At the r2SCAN level, NbNi4Ga (space group C2/m) shows an absorption of a small sphere in water (400 to 700 nm) of 9.6 μm²/μm³ and an absorption of a small sphere in water (700 to 1350 nm) of 5.0 μm²/μm³.
At the r²SCAN with spin–orbit coupling level, monoclinic MnSe4Te (space group C2/m, #12) shows a magnetic anisotropy constant of 0.56 MJ/m³, a magnetic anisotropy energy of 0.52 meV per magnetic atom, a magnetic anisotropy field of 5.9 T, a magnetic hardness parameter of 3.51, a bound on the energy product of 11 kJ/m³ and a spin magnetisation of 0.24 T.